First-principles data

Compound & System & Theory & Remark & Result \\
\hline
Al$_{0.25}$Ga$_{0.75}$N capped with Si$_{3}$N$_{4}$ on its polar surfaces & N atom (bonded to 4 Si at 1.78 to 1.96 Å; 2.1 Å from the defect's centre; 4.1 Å into the amorphous Si3N4 from the interface at the N face (000-1) of Al0.25Ga0.75N) at an N vacancy (charge +3; 4.0 Å into the amorphous Si3N4 from the interface at the N face (000-1) of Al0.25Ga0.75N) in a stack & r²SCAN ΔSCF on HSE06 geometries & atoms' shifts narrowly missed their lab check; one small model of the interface; includes this model's interface dipole & N 1s XPS chemical shift relative to the average binding energy inside defect-free Al$_{0.25}$Ga$_{0.75}$N 2.58 eV \\
bare β-Si3N4(0001) & N atom (in C10H29N5Ta; bonded to 2 C and Ta, and to Si of the surface; N-C 1.48 to 1.49 Å, N-Ta 2.58 Å, N-surface Si 1.80 Å) of reacted Ta(NMe2)5 (split into C8H23N4Ta (on N and Si), H (on N) and C2H6N (on Si)), coverage 0.67 per nm² & PBEsol ΔSCF on r²SCAN+rVV10 geometries & not checked against measurements; the surface is metastable, as it has a lower form; other products may be lower & N 1s core-level shift referenced to N with 2 C neighbours and one Ta neighbour in Ta(NMe2)5 vapour, averaged over 5 such atoms 1.95 eV \\